Y3Au3Sb4 in No. 220, Y self-interstitial (Y_i) by r²SCAN with HSE06 band edges -> (+3/+2) triple donor level above the valence band 0.75 eV, (+3/+2) triple donor level below the conduction band 0.22 eV, (+2/+1) double donor level above the valence band 0.79 eV, (+2/+1) double donor level below the conduction band 0.18 eV, (+1/0) donor level above the valence band 0.91 eV, (+1/0) donor level below the conduction band 0.06 eV
Ba2MgSi2O7 in No. 15, Ba vacancy defect (v_Ba), under the most favorable growth conditions for the defect by r²SCAN with HSE06 band edges (remark: further charges may be stable) -> formation energy with the Fermi level at midgap 1.32 eV
In7GaO12 in No. 15, O vacancy defect (v_O), 8f site at (0.13, 0.37, 0.04) by hybrid DFT (HSE06) (remark: further charges may be stable) -> (+2/+1) double donor level above the valence band 2.56 eV, (+2/+1) double donor level below the conduction band 0.10 eV, (+1/0) donor level above the valence band 2.63 eV, (+1/0) donor level below the conduction band 0.02 eV
SrHf4(AsO4)6 in No. 148, (10-14) slab, top layer O, then Hf2O2 by DFT (r2SCAN) -> E_surf 1.0 J m⁻²
LaCu0.25Al0.75O3 in No. 167, randomly mixed alloy by DFT (r2SCAN) -> formation energy per atom -3.3 eV/atom
zinc-blende BN, Ag_i diffusion, q = +1 by DFT (r2SCAN) (remark: this method missed its lab check) -> 3D migration barrier 1.63 eV
Ti3Se4 in No. 176 by DFT (r2SCAN) -> total magnetic moment per atom 0.0 Bohr magnetons per atom
β-GeS2, neutral S vacancy defect (v_S), 4e (0.33, 0.24, 0.86), S-rich environment by r²SCAN+rVV10 -> defect formation energy (no ionic relaxation) 2.26 eV, change in total magnetic moment 0.0 μ_B